When the AlNi4 (100) surface [Imma] (slab thickness = 7.6 Å) is calculated with hybrid DFT (HSE06) (remark: doubtful), the WF is 4.57 eV. We ran DFT-PBEsol on the MoTa4 (100) surface [I4/m] (slab thickness = 10.9 Å) and found that its WF is 4.07 eV. When the Al2CuPt3 (110) surface [P4/mmm] (slab thickness = 8.0 Å) is calculated with r2SCAN+SOC, the WF is 4.97 eV. When the CuSb2Yb (101) surface [P4/nmm] (slab thickness = 11.7 Å) is calculated with DFT (r2SCAN), the WF is 4.65 eV. When the AgNi2Sn4 (0001) surface [R-3m] (slab thickness = 8.8 Å) is calculated with DFT (r2SCAN), the WF is 4.26 eV. We ran DFT (r2SCAN) on the AlAuHf (10-10) surface [P-62m] (slab thickness = 11.7 Å) and found that its WF is 3.95 eV. When the Ca2PSb2Sc2 (100) surface [I4/mmm] (slab thickness = 12.1 Å) is calculated with DFT-PBEsol, the WF is 3.38 eV. When a (10-10) film of Ca2InPd4Sn (with a thickness of about 8 Å) is calculated with DFT-PBEsol, the WF is 3.56 eV. When the GaPdRuZr (100) surface [I-4m2] (slab thickness = 4.2 Å) is calculated with DFT-PBEsol, the WF is 3.97 eV. When the AsRuSb (110) surface [P21/c] (slab thickness = 12.4 Å) is calculated with DFT (LDA), the WF is 4.72 eV. When a (100) film of In5Nb2 (~10 Å thick, outermost In replaced by Ga) is calculated with DFT (LDA), the WF is 4.46 eV. We ran TASK on the Ag3Pd (100) surface [Pmmn] (slab thickness = 7.0 Å) (remark: doubtful) and found that its WF is 4.02 eV. We ran optB88-vdW on a sheet of HfSe8Ta2Zr [C2/m] (2 monolayers) and found that its WF is 5.08 eV. We ran BLYP on the Co2MoPt (100) surface [I-4m2] (slab thickness = 5.5 Å) and found that its WF is 4.09 eV. When the (11-20) surface of VWTaC3 [P3m1] (4.6 Å film) is calculated with hybrid DFT (HSE06), the WF is 4.43 eV. We ran r2SCAN+rVV10 on the (0001) surface of CrPt3 [P63/mmc] (4.5 Å film) and found that its WF is 5.22 eV.